Computed values

IrMnCrSi (F-43m), Ni incorporated on the Si sublattice (NiSi), 1 in 8; r²SCAN; ΔE_sub 0.35 eV
SnPd2SrAs (Cmme), Si incorporated on the As sublattice (SiAs), 1 in 6; AM05 (remark: doubtful: it includes the strain energy of another functional's geometry); ΔE_sub 0.15 eV
ZrV2B2 (I4/mmm), Ta substituting for V, 1 in 10; optB88-vdW (remark: doubtful: it includes the strain energy of another functional's geometry); ΔE_sub 0.64 eV
SnNbTi2 (P4/mmm), Ta incorporated on the Ti sublattice (TaTi), 1 in 16; OFR2 (remark: doubtful: it includes the strain energy of another functional's geometry); ΔE_sub 0.38 eV
Ta3Nb3W2C4 (P3m1), Zr substituting for Ta (site 2 of 3), 1 in 12; HSE; ΔE_sub 0.08 eV
SnRhIrHf (I-4m2), Ta incorporated on the Hf sublattice (TaHf), 1 in 8; PET-OMat-S (machine-learned potential); ΔE_sub 1.38 eV
CdRb2Ge (Cmcm), Sb incorporated on the Ge sublattice (SbGe), 1 in 8; HSE (remark: doubtful); ΔE_sub -0.88 eV
Ga6Ta10C (P-31m), Ge incorporated on the Ga sublattice (GeGa), 1 in 12; r²SCAN; ΔE_sub -0.39 eV
GaCoZr2 (P21/m), Mo incorporated on the Zr sublattice (MoZr) (16-fold site), 1 in 16; SevenNet-l3i5 (machine-learned potential); ΔE_sub 0.77 eV
ZnCaF5 (C2/c), Al incorporated on the Zn sublattice (AlZn), 1 in 4; MACE-MPA-0 (machine-learned potential); ΔE_sub -7.78 eV
ordered Sr0.75Ca0.25Al2 (P3m1), Na incorporated on the Sr sublattice (NaSr) (next to 12 Al and 4 Sr), 1 in 9; WC (remark: doubtful: it includes the strain energy of another functional's geometry); ΔE_sub 0.90 eV
BaMnCO3F2 (P63/m), Sr substituting for Ba, 1 in 6; GGA-PBEsol; ΔE_sub 0.45 eV